Q: What does r2SCAN give for interstitial C in monoclinic HfO2 (P21/c) (net spin 1 μB at charge -1 and 0 μB at charge -2, in a metastable form at charge -1) (remark: one charge is never the lowest (negative U); the host also self-traps holes; such barriers missed their lab check, and real ones can be far lower)?
A: The activation barrier for capture of a hole at charge -2, Marcus model is 0.58 eV.

Q: What does DD-r²SCAN give for the Ga-vacancy pair (Ga(Si)–V(C)) in 4H-carborundum (on the hexagonal site of Si and the quasi-cubic site of C, net spin 0 μB at charge +1 and 1 μB at charge 0) (remark: such barriers missed their lab check, and real ones can be far lower)?
A: The ΔE_b for e⁻ capture (Marcus), initial charge state +1 is 0.35 eV, the E_b,p (classical, CC diagram, q = 0 before capture) is 1.68 eV and the activation barrier for capture of a hole at charge 0, Marcus model is 1.42 eV.

Task: estimate the r2SCAN result for P on O's site in alpha-quartz SiO2 (P3221) (net spin 1 μB at charge +4 and 0 μB at charge +3, in a metastable form at charge +3) (remark: it has rearranged away from the named sites; one charge is never the lowest (negative U); a lower electronic state was found; an unsure charge correction; such barriers missed their lab check, and real ones can be far lower).
Answer: ΔE_b for e⁻ capture (Marcus), initial charge state +4 2.09 eV, E_b,p (classical, CC diagram, q = +3 before capture) 0.42 eV and activation barrier for capture of a hole at charge +3, Marcus model 0.40 eV

Q: What does DD-r²SCAN give for C in an interstitial position in w-aluminium nitride (net spin 0 μB at charge +2 and 1 μB at charge +1, in a metastable form at charge +2) (remark: other motions may carry the capture; the carrier changes its orbital on the way; one vibration describes it poorly; such barriers missed their lab check, and real ones can be far lower)?
A: The ΔE_b for e⁻ capture (Marcus), initial charge state +2 is 1.14 eV.